Simulation summary

We ran HSE06 hybrid DFT on S on O's site in monoclinic ZrO2 [P21/c] (on the O site with 3 Zr neighbours at a mean 2.09 Å, net spin 0 μB at charge +6 and 1 μB at charge +5, in a metastable form at charge +6) (remark: it has rearranged away from the named sites; one charge is never the lowest (negative U); an unsure charge correction; the host also self-traps holes; such energies were too low in their lab check) and found that its vertical photoionization energy for hole emission from charge state +6 is 4.42 eV.
We ran ωB97M-V//ωB97X-D3(BJ) on the gas-phase dissociative ionization e⁻ + Nb(NtBu)H2 → Nb(NtBu)H⁺ + H + 2 e⁻ (remark: not checked against measurements) and found that its E_th (thermochemical, 0 K) is 9.52 eV.
When the gas-phase reaction SiCl3CH2CHCH2 → CH2CHCH2Cl + SiCl2 is calculated with transition-state theory on CCSD(T)//PBE0-D3(BJ) with Lindemann falloff (remark: the same calculation in ωB97M-V missed its lab check on main-group rates), the log10(k/s⁻¹) at 300 °C and 100 Pa N2 is -18.2.
We ran r2SCAN meta-GGA on an O atom (bonded to 2 Ga and 2 Zn; 3.07 Å from the defect) at an O vacancy (charge 0; the missing O was bonded to 1 Ga and 3 Zn; nearest metals Ga at 1.6 Å, Zn at 1.8 Å, Zn at 2.5 Å, Zn at 2.7 Å and Ga at 3.6 Å) in a-GaZnO (Ga:Zn = 1:1) (remark: such values missed their lab check; a learned potential made the glass) and found that its ¹⁷O quadrupole coupling constant (C_Q) is 3.45 MHz and its quadrupole asymmetry parameter η is 0.30.
When the gas-phase ion-pair formation e⁻ + SiH2(OMe) → SiH2⁻ + OCH3⁺ (rearranged) + e⁻ is calculated with PBE0-D3(BJ)//ωB97X-D3(BJ) (remark: not checked against measurements), the E_th (thermochemical, 0 K) is 9.84 eV.
We ran PBEsol on HSE06 geometries on copper incorporated on the aluminum sublattice in α-Al2O3 [R-3c] (charge +1, spin 1/2, about C1 symmetry, nucleus: O with 1 Cu at 1.89 Å and 3 Al at 1.90 to 2.03 Å, 1.89 Å from the atom with the most spin) and found that its a_iso(¹⁷O) is -2.42 MHz, its ¹⁷O anisotropic hfi parameter (A∥ − a)/2 is 1.56 MHz, its ¹⁷O quadrupole coupling constant is -7.11 MHz and its net unpaired spin inside the atomic Voronoi polyhedron is -0.012 electrons.
When sulfur on Al sites in the Al3Sc(111) / Ti-terminated TiN(111) coincidence interface (one solute atom per 0.87 nm², matched at 1:4 surface cells, rotated by 0°, TiN strained by -3.4% and -3.4%) is calculated with r2SCAN meta-GGA (remark: this method missed its lab check; an idealized interface, with no sites tried inside the TiN; the conductor would break within itself first), the Rice-Wang embrittlement energy per solute atom, signed negative for embrittlers and positive for cohesion enhancers, solute ending up on the TiN fracture surface is -2.31 eV and the areal change in work of separation caused by the solute (negative if embrittling), solute on the TiN fracture surface is -0.43 J/m2.
We ran B2GP-PLYP-D3(BJ)//ωB97X-D3(BJ) on the gas-phase dissociation CuH(dmap) → Cu(dmap) + H (dmap: 1-dimethylamino-2-propoxo) (remark: not checked against measurements; the double hybrid and the other functionals disagree) and found that its bond dissociation energy at 0 K is 1.65 eV.
We ran ωB97X-D3(BJ) on gaseous TiCl3(OSiH3)⁻ (doublet, anion of: trichloro(siloxo)titanium) and found that its E_ZPE is 0.900 eV.
When Pca21-phase ZrO2 doped with 6.25% Y and 3.12% Ce (cation-site basis) and containing 1.56% compensating O vacancies (O-site basis) (stress-free, one quasi-random Zr29Y2CeO63 cell, lowest unconstrained path found for polarization reversal in 32 formula units) is calculated with HSE06 on r2SCAN+rVV10 geometries (remark: not checked against measurements), the transition-state energy for polarization switching, relative to the initial polar state is 25.7 meV per formula unit.
We ran HISS on the complex formed by hydrogen in an interstitial position and lithium incorporated on the zinc sublattice in Ga1 In1 O4 Zn1 [P2/m] (with its cations ordered, net spin 1 μB at charge +1 and 0 μB at charge 0) (remark: such barriers missed their lab check, and real ones can be far lower) and found that its classical electron capture barrier at charge +1 from the configuration coordinate diagram is 0.68 eV.
We ran r2SCAN on r2SCAN+rVV10 geometries on a C atom (bonded to 3 H and Al, and to Rh of the surface) of intact adsorbed AlMe2(OiPr) on clean Rh(111) (coverage 1.01 per nm²) (remark: partly dissociated, with a bond stretched by over 18%; at best metastable, as a reacted form is lower) and found that its ground-state Bader charge of C is -0.41 e, its C Bader charge (core-hole state, incl. hole charge) is -1.20 e and its gain in QTAIM electron population of the adsorbate due to the core hole (exaggerates the charge transfer) is 0.68.
When the Ca + Nb system (two neutral atoms in free space) (lowest electronic state found, the interaction energy over the bare nuclei's repulsion) is calculated with scalar-relativistic r2SCAN (remark: not checked against measurements), the screening function at an interatomic distance of 0.6 Å is 0.0428, the screening function at an interatomic distance of 0.7 Å is 0.0304, the screening function at an interatomic distance of 0.8 Å is 0.0214, the screening function at an interatomic distance of 0.9 Å is 0.0149, the screening function at an interatomic distance of 1 Å is 0.0105 and the screening function at an interatomic distance of 1.1 Å is 0.00754.
When an isolated pair of neutral Br and Ru atoms (lowest electronic state found, spin-unrestricted) is calculated with scalar-relativistic r2SCAN, the S² expectation value at an internuclear distance of 1.3 Å is 0.76, the S² expectation value at an internuclear distance of 1.4 Å is 0.76, the S² expectation value at an internuclear distance of 1.5 Å is 3.77, the S² expectation value at an internuclear distance of 1.6 Å is 3.77, the S² expectation value at an internuclear distance of 1.8 Å is 3.77 and the S² expectation value at an internuclear distance of 2 Å is 3.77.
When MoSi2(s) growth from Mo(C6H6)2 and Si2H6 vapors with 2 C6H6 and 3 H2 as gaseous by-products per formula unit is calculated with RPBE//rev-vdW-DF2 (remark: this method missed its lab check, putting depositions too far uphill), the electronic reaction energy ΔE_r is -3.37 eV, the reaction free energy at 200 °C with each gas at 1 bar is -5.09 eV, the reaction free energy at 300 °C with each gas at 1 bar is -5.43 eV and the reaction free energy at 400 °C with each gas at 1 bar is -5.76 eV.
We ran r2SCAN+rVV10 on the reaction Sn* + TiCl4(g) → [1 Ti in Sn's place]* + SnCl4(g) at a top Sn atom (originally bonded to 5 O) on (110) face of rutile SnO2 without adsorbates (1.29 nm² cell) (remark: not checked against measurements; sensitive to the slab's thickness) and found that its reaction energy for the conversion step is -0.59 eV.